DFT results

Within TASK on r²SCAN+rVV10 geometries, a shorted thin-film capacitor of wurtzite-structured Al0.67Sc0.33N(0001) with Ti-terminated TiN(111) as top and bottom electrodes (8 cation planes thick, ordered alloy with zigzag chains of the rarer cation, rock-salt TiN strained to fit the film, single domain, with Si in place of all the outermost cations at its top interface, polarized toward the top interface) (remark: the same calculation in HSE06 missed its lab check; the electrode is strained by up to 5.6%) is found to have a φBn at the interface where P points from the electrode into the film of 0.90 eV, an electron Schottky barrier height with polarization pointing toward the interface of 2.35 eV, a depth of the valence-band maximum below the electrode Fermi level (P away from the interface) of 3.06 eV and a φBp at the interface where P points from the film into the electrode of 1.61 eV.